{"compound": "amorphous HfO2 film on amorphous InGa3Zn2O8", "system": "In atom (bonded to 4 O at 2.02 to 2.10 Å; 3.0 Å from the defect's centre; 5.4 Å into the amorphous InGa3Zn2O8 from the interface) at an O vacancy with added 2 H (charge +2; 5.9 Å into the amorphous InGa3Zn2O8 from the interface) in a stack", "method": "HSE06 ΔSCF", "remark": "atoms' shifts narrowly missed their lab check; one small model of the interface; includes a wider rearrangement of the stack; atoms move off their sites; the passivant doesn't stay bonded at the defect", "core-level In 3d binding-energy shift (relative to the same atom without the defect) [eV]": 0.31}
{"compound": "intermediate II of the aqueous-phase, H3PO4-assisted hydrolysis of Si–N in SiF3–N(CH3)2 (SiCN cluster)", "system": "3 further explicit waters, etchant at 1 mol/L, associative path; at this point: adduct", "method": "ωB97M-V/SMD//B3LYP-D4", "Si-N Wiberg bond order (bond to the leaving group)": 0.44, "intrinsic atomic orbital charge on the central Si [e]": 1.93, "intrinsic atomic orbital charge on the leaving N [e]": -0.48}